Calculated properties

We ran rev-vdW-DF2 on the surface reaction CH$_3$OH_ads → CH$_3$O_ads + H_ads on Rh(211) with 5.6 × 10¹⁴ cm⁻² of preadsorbed Cl (1.07 nm² cell) (remark: not checked against measurements) and found that its reaction energy at infinite separation of the adsorbed species is 0.36 eV. We ran RPBE//rev-vdW-DF2 on the elementary step SiH$_2$Cl$_2$(ads) → SiHCl$_2$(ads) + H(ads) on CH$_2$CHCH$_2$-precovered (2.9 nm⁻²) δ-Ni$_2$Si(100) with Ni termination, indexed in the b < a < c setting (1.05 nm² cell) (remark: not checked against measurements; the layer rearranges into a higher form than its reference, and a lower one may exist) and found that its reaction energy at infinite separation of the adsorbed species is 0.11 eV. We ran RPBE//rev-vdW-DF2 on the reaction SiCl2I* → SiCl2* + I* on Mo/Si-terminated tetragonal MoSi2(110) (remark: not checked against measurements) and found that its reaction energy at infinite separation of the adsorbed species is -0.16 eV. We ran rev-vdW-DF2//r2SCAN+rVV10 on the etch step *RuF3 + *F → RuF4(g) (the Ru is an adatom, and takes F from the terrace) on (10$\bar{1}$0) surface of ruthenium carrying 1.1 F per nm² on the terrace (0.92 nm² cell) (remark: not checked against measurements; its electronic state is in doubt; r2SCAN+rVV10's magnetism here may be an artefact; the initial surface has a lower form) and found that its ΔE$_{rxn}$ before desorption of the products is -0.24 eV and its reaction energy to the most stable adsorbed product state found is -0.39 eV.